DFT results

Formula; Case; Functional; Remark; Lattice thermal conductivity at 300 K (1e17 defects/cm³) [W/(m K)]; Lattice thermal conductivity at 300 K (1e18 defects/cm³) [W/(m K)]; Lattice thermal conductivity at 300 K (1e19 defects/cm³) [W/(m K)]; Lattice thermal conductivity at 300 K (1e20 defects/cm³) [W/(m K)]
3C-silicon carbide; molybdenum substituting for carbon, off-centre Mo configuration with q = +2, phonon–electron scattering omitted; PBEsol (partly with r²SCAN force constants) + T-matrix and Boltzmann transport; "the same calculation in r2SCAN missed its lab check on dopants that give free carriers; the defect's scattering is probably a little low; may not be converged in the phonon mesh; from a small supercell, whose images affect the defect strongly"; 477; 443; 320; 145